DFT results

r2SCAN+rVV10 gives P4/mmm TiAl(101) on P63/mmc BN(0001) a shortest distance across of 3.82 Å and an interface dipole of 0.438 eV. r2SCAN+rVV10 gives NbBO$_{4}$ (100) with a CuTe (001) overlayer a shortest distance across of 3.22 Å and an interface dipole of -0.320 eV. r2SCAN+rVV10 gives KDyS$_{2}$ (10$\bar{1}$4) with a Tc (10$\bar{1}$0) overlayer a shortest distance across of 2.37 Å and an interface dipole of 1.61 eV. r2SCAN+rVV10 gives LaSb$_{5}$O$_{12}$ (10$\bar{1}$1) with a Tl (0001) overlayer a shortest distance across of 2.37 Å and an interface dipole of -1.05 eV. r2SCAN+rVV10 predicts that AlP (110) with an AlB$_{2}$ (0001) overlayer has a shortest distance across of 2.00 Å and an interface dipole of 1.37 eV. r2SCAN+rVV10 gives monoclinic Al$_{2}$O$_{3}$ (100) with a TmTl (100) overlayer a shortest distance across of 2.30 Å and an interface dipole of 1.03 eV. r2SCAN+rVV10 gives BaMgF$_{4}$ (010) with a HfSi$_{2}$ (021) overlayer a shortest distance across of 2.08 Å and an interface dipole of 0.679 eV. r2SCAN+rVV10 gives CaTa$_{4}$O$_{11}$ (10$\bar{1}$2) with an ilmenite-type CaSnO$_{3}$ (01$\bar{1}$2) overlayer a shortest distance across of 1.86 Å. r2SCAN+rVV10 gives Fm-3m Au(111) on Fd-3m Si(111), fit 2 a shortest distance across of 2.39 Å and an interface dipole of 0.270 eV. r2SCAN+rVV10 gives Si (100) with a rhombohedral LaAlO$_{3}$ (01$\bar{1}$2) overlayer, lattice match 3 a shortest distance across of 1.65 Å. r2SCAN+rVV10 predicts that Sr$_{3}$SiO$_{5}$ (101) with a Sc$_{2}$C (01$\bar{1}$1) overlayer has a shortest distance across of 1.94 Å and an interface dipole of 1.88 eV. r2SCAN+rVV10 predicts that AlWO$_{4}$ (20$\bar{1}$) with a Na (110) overlayer has a shortest distance across of 2.18 Å and an interface dipole of -2.62 eV. r2SCAN+rVV10 predicts that Gd$_{2}$Sn$_{2}$O$_{7}$ (110) with a K (110) overlayer has a shortest distance across of 2.47 Å and an interface dipole of -1.24 eV. r2SCAN+rVV10 predicts that Pm-3m HoHg(100) on P4/nmm WO3(001) has a shortest distance across of 2.19 Å and an interface dipole of -2.55 eV. r2SCAN+rVV10 predicts that monoclinic BiVO$_{4}$ (010) with a Ta (100) overlayer has a shortest distance across of 1.99 Å and an interface dipole of -1.34 eV. r2SCAN+rVV10 predicts that SrCO$_{3}$ (001) with a WC (11$\bar{2}$0) overlayer, lattice match 2 has a shortest distance across of 2.19 Å and an interface dipole of 4.26 eV. r2SCAN+rVV10 predicts that AgGaS$_{2}$ (101) with a ScGe$_{2}$ (021) overlayer has a shortest distance across of 2.36 Å and an interface dipole of -0.249 eV. r2SCAN+rVV10 predicts that SrAgP (0001) with a hexagonal Co (0001) overlayer has a shortest distance across of 2.23 Å and an interface dipole of 0.465 eV. r2SCAN+rVV10 gives Sm$_{2}$O$_{2}$S (01$\bar{1}$1) with a Re (10$\bar{1}$0) overlayer a shortest distance across of 2.03 Å and an interface dipole of 1.75 eV. r2SCAN+rVV10 predicts that InNbO$_{4}$ (11$\bar{1}$) with a Ni (100) overlayer has a shortest distance across of 1.90 Å and an interface dipole of 0.177 eV. r2SCAN+rVV10 gives Fm-3m TaN(100) on F-43m BeS(100) a shortest distance across of 1.61 Å and an interface dipole of -0.914 eV. r2SCAN+rVV10 gives Ti$_{8}$C$_{5}$ (01$\bar{1}$2) with a Li (110) overlayer a shortest distance across of 2.04 Å. r2SCAN+rVV10 gives YVO$_{4}$ (100) with a NbSe$_{2}$ (0001) overlayer a shortest distance across of 2.90 Å and an interface dipole of -0.129 eV. r2SCAN+rVV10 predicts that GeS (100) with a Ti$_{2}$AlN (10$\bar{1}$0) overlayer has a shortest distance across of 2.23 Å and an interface dipole of 0.132 eV. r2SCAN+rVV10 predicts that Pnma Pt3Ge2(100) on P41212 SiO2(100) has a shortest distance across of 1.84 Å. r2SCAN+rVV10 predicts that Si (100) with a LaCuO$_{2}$ (01$\bar{1}$2) overlayer has a shortest distance across of 1.72 Å. r2SCAN+rVV10 gives ScAlO$_{3}$ (110) with a hexagonal Co (10$\bar{1}$1) overlayer a shortest distance across of 1.94 Å and an interface dipole of 0.649 eV. r2SCAN+rVV10 gives LaOS (111) with a ScNi$_{2}$ (111) overlayer a shortest distance across of 2.01 Å and an interface dipole of 0.823 eV. r2SCAN+rVV10 predicts that ZnTe (110) with a Hf$_{2}$S (0001) overlayer has a shortest distance across of 2.75 Å and an interface dipole of 0.461 eV. r2SCAN+rVV10 predicts that SnF$_{4}$ (001) with a HfN (100) overlayer has a shortest distance across of 1.92 Å and an interface dipole of -4.72 eV. r2SCAN+rVV10 predicts that KNbO$_{3}$ (010) with an Ir (100) overlayer has a shortest distance across of 2.08 Å and an interface dipole of 1.45 eV. r2SCAN+rVV10 predicts that Ta$_{2}$O$_{5}$ (111) with a Hf$_{2}$S (0001) overlayer has a shortest distance across of 2.02 Å and an interface dipole of 0.379 eV.